First-principles data

- LaMnFeSi2 (P4/nmm): r²SCAN largest local moment 3.63 μ_B, μ_0M 0.00 T, abs((N_↑ − N_↓)/(N_↑ + N_↓)) at E_F 0.00 %, energy of the lowest non-ferromagnetic order relative to the ferromagnetic state -85 meV per magnetic atom